Simulation summary

r2SCAN+rVV10 run on BiGaMn2Te4Zn2 (R3m) finished: volumetric mass density = 5.72 g cm⁻³, decomposition energy (negative if stable) = 45 meV atom⁻¹, crystal binding energy relative to isolated atoms = 2.99 eV per atom
r2SCAN+rVV10 run on IrN2O7 (P1) finished: volumetric mass density = 3.88 g cm⁻³, decomposition energy (negative if stable) = 95 meV atom⁻¹, crystal binding energy relative to isolated atoms = 4.06 eV per atom
DFT-r2SCAN run on Mn3Al5 (I-42d) finished: volumetric mass density = 4.39 g cm⁻³, decomposition energy (negative if stable) = 21 meV atom⁻¹, crystal binding energy relative to isolated atoms = 3.72 eV per atom, N(EF) = 0.32 per eV per atom
DFT-r2SCAN run on Ba4CaGd3O15Y4 (Pm) finished: volumetric mass density = 6.16 g cm⁻³, decomposition energy (negative if stable) = 55 meV atom⁻¹, crystal binding energy relative to isolated atoms = 6.41 eV per atom
r2SCAN+rVV10 run on Ba5Bi3 (P63/mcm) finished: volumetric mass density = 6.18 g cm⁻³, decomposition energy (negative if stable) = -42 meV atom⁻¹, crystal binding energy relative to isolated atoms = 3.50 eV per atom [experiment: density = 6.31 g/cm³ (Mn5Si3 type, X-ray diffraction)]
DFT-r2SCAN run on ordered Hf0.25Zr0.25Ti0.5Mn2 (P3m1) finished: volumetric mass density = 7.29 g cm⁻³, decomposition energy (negative if stable) = 3 meV atom⁻¹, crystal binding energy relative to isolated atoms = 4.09 eV per atom, N(EF) = 0.54 per eV per atom
r2SCAN+rVV10 run on Bi2Hg3P4 (P1) finished: volumetric mass density = 8.42 g cm⁻³, decomposition energy (negative if stable) = 16 meV atom⁻¹, crystal binding energy relative to isolated atoms = 2.37 eV per atom, N(EF) = 0.12 per eV per atom
DFT-r2SCAN run on Au2O3Zn2 (P2/c) finished: volumetric mass density = 10.19 g cm⁻³, decomposition energy (negative if stable) = 65 meV atom⁻¹, crystal binding energy relative to isolated atoms = 3.53 eV per atom, N(EF) = 0.09 per eV per atom
r2SCAN+rVV10 run on SSnZn (C2/m) finished: volumetric mass density = 5.30 g cm⁻³, decomposition energy (negative if stable) = 87 meV atom⁻¹, crystal binding energy relative to isolated atoms = 3.30 eV per atom, N(EF) = 0.16 per eV per atom
DFT-r2SCAN run on AlO5ScSi (P21/c) finished: volumetric mass density = 2.95 g cm⁻³, decomposition energy (negative if stable) = 73 meV atom⁻¹, crystal binding energy relative to isolated atoms = 6.64 eV per atom
DFT-r2SCAN run on AuCsKPb3RbSn (Pc) finished: volumetric mass density = 6.10 g cm⁻³, decomposition energy (negative if stable) = -5 meV atom⁻¹, crystal binding energy relative to isolated atoms = 2.56 eV per atom
DFT-r2SCAN run on LiNNi (Pmc21) finished: volumetric mass density = 3.46 g cm⁻³, crystal binding energy relative to isolated atoms = 3.79 eV per atom
r2SCAN+rVV10 run on O6RuW (P2) finished: volumetric mass density = 6.63 g cm⁻³, decomposition energy (negative if stable) = 45 meV atom⁻¹, crystal binding energy relative to isolated atoms = 5.62 eV per atom, N(EF) = 0.02 per eV per atom
r2SCAN+rVV10 run on AsHfMg2 (P3) finished: volumetric mass density = 5.87 g cm⁻³, decomposition energy (negative if stable) = 86 meV atom⁻¹, crystal binding energy relative to isolated atoms = 3.86 eV per atom, N(EF) = 0.37 per eV per atom
r2SCAN+rVV10 run on Al2Sn2O5 (Ccc2) finished: volumetric mass density = 4.22 g cm⁻³, decomposition energy (negative if stable) = 130 meV atom⁻¹, crystal binding energy relative to isolated atoms = 5.58 eV per atom
r2SCAN+U run on Cu2GeMnO4 (C222) finished: volumetric mass density = 4.52 g cm⁻³, decomposition energy (negative if stable) = 101 meV atom⁻¹
DFT-r2SCAN run on HoTi2Al (P63/mmc) finished: volumetric mass density = 5.51 g cm⁻³, decomposition energy (negative if stable) = 353 meV atom⁻¹, N(EF) = 0.92 per eV per atom
DFT-r2SCAN run on B2Cs26P6Te7 (P-3) finished: volumetric mass density = 4.07 g cm⁻³, decomposition energy (negative if stable) = 83 meV atom⁻¹, crystal binding energy relative to isolated atoms = 2.40 eV per atom
DFT-r2SCAN run on CCa3Te (C2/m) finished: volumetric mass density = 2.78 g cm⁻³, decomposition energy (negative if stable) = 75 meV atom⁻¹, crystal binding energy relative to isolated atoms = 4.01 eV per atom, N(EF) = 0.29 per eV per atom
r2SCAN+rVV10 run on As2Cu4P2Ti (I4/mmm) finished: volumetric mass density = 6.37 g cm⁻³, decomposition energy (negative if stable) = 233 meV atom⁻¹, crystal binding energy relative to isolated atoms = 3.96 eV per atom, N(EF) = 0.42 per eV per atom
DFT-r2SCAN run on Mg2O5Rh2 (Cmcm) finished: volumetric mass density = 6.21 g cm⁻³, crystal binding energy relative to isolated atoms = 4.91 eV per atom
r2SCAN+rVV10 run on chromium disulfide (C2/m) finished: volumetric mass density = 3.64 g cm⁻³, crystal binding energy relative to isolated atoms = 4.16 eV per atom
DFT-r2SCAN run on Fe3Ga8Li2Pd3 (Pm-3m) finished: volumetric mass density = 8.03 g cm⁻³, N(EF) = 0.383 per eV per atom
DFT-r2SCAN run on ZrCo3Ge3 (Cmcm) finished: volumetric mass density = 8.32 g cm⁻³, decomposition energy (negative if stable) = 96 meV atom⁻¹, crystal binding energy relative to isolated atoms = 4.77 eV per atom, N(EF) = 0.52 per eV per atom